Ti4ZrN5 (space group No. 71), (001)-plane biaxial strain: -1%
functional: r2SCAN
electronic DOS in a window of about ±0.2 eV centered on the Fermi energy: 0.408 states/eV per atom
energy difference ΔE with respect to the unstrained lattice: 3.914 meV per atom
mean in-plane stress σ_∥ (positive = tensile): -5.862 GPa

α-SnCN2H5I3 (space group No. 38), +3% strain along [010], no Poisson relaxation
functional: r2SCAN
CBM effective mass: 0.20 m0